Calculated properties

1. VCl4 adsorbed on bare Cu(111), coverage 1.14 per nm², intact: r2SCAN+rVV10 shortest bond from adsorbate V to surface Cu 2.49 Å, shortest bond from adsorbate Cl to surface Cu 2.33 Å, largest change in V-Cl bond length on adsorption 0.359 Å